Computed values

Crystal, Space group, Theory, m_e* [m_0]
CsGaBr3, #14, r2SCAN+rVV10, 1.70
RaGdAgSe3, #63, r2SCAN+rVV10, 0.74
KSbCl6, #15, r2SCAN+rVV10, 1.20
In2TeS5, #1, r2SCAN+rVV10, 1.00
CsLiVCl6, P312, r2SCAN+U+rVV10, 18.00
CsSmSnS3, #11, r2SCAN+rVV10, 0.53
Ca2VO3, #164, r2SCAN+U, 1.40
LiYS2, #166, r²SCAN, 0.49
Na3FeH7, #136, r²SCAN, 1.10
LiBr3, #166, r2SCAN+rVV10, 0.36
Rb2HfS4, Pbca, r2SCAN+rVV10, 3.00
C13H9ClO2, #2, r2SCAN+rVV10, 7.20
Ba3PuTi2O9, #164, r²SCAN, 13.00
La2CuScTe5, #36, r2SCAN+rVV10, 0.58
K5CrO4F2, #38, r2SCAN+U, 7.60
Na2Ba6Cr2Ru2O17, P63/mmc, r²SCAN, 11.00
C16H19BrFeO3, #4, r2SCAN+rVV10, 27.00
Na3Nd2YS6, #12, r²SCAN, 0.56
Cs2RbCd2Cl7, #139, r2SCAN+rVV10, 0.48
C10H15CaNO9P2, #2, r2SCAN+rVV10, 5.70
Ca2MnVO6, #11, r2SCAN+U, 1.80
antifluorite K2O, Fm-3m, r²SCAN, 0.42
CdAu2I4, #82, r2SCAN+rVV10, 0.20
C36H30Ge2O2, #2, r2SCAN+rVV10, 3.90